Computed values

the reaction Ir(C2H4)2(acac)* + O* → Ir(CH3C(O)CHC(CH2)O)(C2H4)2* + OH* on Ir(100), acac: acetylacetonate
functional: rev-vdW-DF2
C-H distance in the transition state (breaking bond): 1.54 Å
H-O distance in the transition state (forming bond): 1.10 Å
magnitude of the transition state's imaginary frequency (rigid slab): 309 cm-1
net Bader charge on the adsorbate in the transition state: -0.95 e
zero-point correction to the forward barrier: -0.10 eV

reaction Ru(dmbd)(CO)3* → Ru(CH3C(CH2)C(CH2)CH2)(CO)3* + H* on Ru(10-15) precovered with 1.2 dmbd per nm², 1.69 nm² cell, dmbd: 2,3-dimethylbutadiene
functional: rev-vdW-DF2
C-H distance in the transition state (breaking bond): 1.51 Å
magnitude of the transition state's imaginary frequency (rigid slab): 976 cm-1
net Bader charge on the adsorbate in the transition state: -1.82 e
zero-point correction to the forward barrier: -0.09 eV